am-InGaZnO4, Ga atom (bonded to 4 O at 1.83 to 1.90 Å), defect-free, quenched sample 1 by LAK on r2SCAN geometries (remark: such values missed their lab check; a learned potential made the glass) → ⁷¹Ga QCC (C_Q) -15.9 MHz